We ran PBEsol on Ga3AlP2As2 (space group Cm) and found that its volume per atom is 21.4 Å^3/atom.

When Cd3ZnSSe3 (space group Cm) is calculated with PBEsol, the volume per atom is 25.6 Å^3/atom.